Calculated properties

We ran GW (G0W0 from r2SCAN) on chalcopyrite CuBSe2 and found that its quasiparticle weight at valence top is 0.75 and its quasiparticle weight at conduction bottom is 0.79.